First-principles data

* oxygen vacancy near the a-SiO2/a-InGaZnO4 interface, 5.9 Å into the amorphous SiO2 from interface 2, total charge 0, reaction: Si-Si + HF → Si-F + H-Si: r²SCAN+rVV10 (remark: one path at one site in one model; may include a change elsewhere in the stack; not checked against measurements) ETS − EFS 2.08 eV
* amorphous In-Ga oxide (In:Ga = 1:1), In atom (neighbours O at 2.06, 2.12, 2.17, 2.19, 2.30 and 2.45 Å; nearest metal In at 3.16 Å; 5.32 Å from the defect) at an O vacancy (charge +1; the missing O was bonded to 2 In and 1 Ga; nearest metals In at 2.0 Å, Ga at 3.1 Å, In at 3.1 Å, Ga at 3.2 Å and Ga at 3.2 Å): HSE06 on r²SCAN geometries (remark: not checked against measurements; a learned potential made the glass; this method's Ga and In couplings were 30 to 70% too small in two measured radicals; the isotropic part lacks core polarization; this form is never the stable one in HSE06) isotropic hyperfine constant A_iso of ¹¹⁵In 51.9 MHz, principal ¹¹⁵In hyperfine coupling constant of least magnitude 51.2 MHz, ¹¹⁵In hyperfine interaction along the principal axis of second-strongest coupling 51.6 MHz, ¹¹⁵In A-tensor principal value (largest by absolute value) 53.0 MHz
* W adatom on a freestanding 2H-MoS2 monolayer: r²SCAN+rVV10 (remark: the same atoms are lower as another defect; such values missed their lab check) (+2/+1) thermodynamic transition level above the valence band edge -0.47 eV, (+2/+1) thermodynamic transition level below the conduction band edge 2.23 eV, vacuum-referenced (+2/+1) charge transition level -6.63 eV, (+1/0) thermodynamic transition level above the valence band edge 0.54 eV, (+1/0) thermodynamic transition level below the conduction band edge 1.22 eV, vacuum-referenced (+1/0) charge transition level -5.62 eV
* InGaZnO4 in a low-density amorphous state at 5.24 g/cm³, O atom (bonded to 2 In and 1 Zn; 2.83 Å from the defect) at interstitial H (charge -1; as H on metal; nearest metals In at 1.8 Å, Zn at 2.0 Å, Zn at 2.4 Å, Zn at 2.5 Å and In at 3.2 Å): LAK on r²SCAN geometries (remark: such values missed their lab check; a learned potential made the glass; usually not the lowest form at this charge) ¹⁷O QCC (C_Q) 4.21 MHz